DFT results

According to rev-vdW-DF2 with spin-orbit coupling, a 5-layer stack of H-MoTe2 in AbA BcB CaC BcB AbA stacking (sites lettered from the bottom, anions in capitals) (remark: not checked against measurements) has an electrostatic potential offset of layer 2 relative to layer 1 (averaged over each layer's atoms, layers labelled from the bottom) of -49.7 mV, an electrostatic potential offset of layer 3 relative to layer 2 (averaged over each layer's atoms, layers labelled from the bottom) of -55.1 mV, an electrostatic potential offset of layer 4 relative to layer 3 (averaged over each layer's atoms, layers labelled from the bottom) of 55.1 mV and an electrostatic potential offset of layer 5 relative to layer 4 (averaged over each layer's atoms, layers labelled from the bottom) of 49.7 mV.